formula, theory, W_sep [J/m²], shortest nearest-neighbour distance across the interface [angstrom], interface dipole [eV]
P63/mmc MoTe2(0001) on Immm Rb2PtS2(011), r2SCAN+rVV10, 0.342, 3.64, 1.40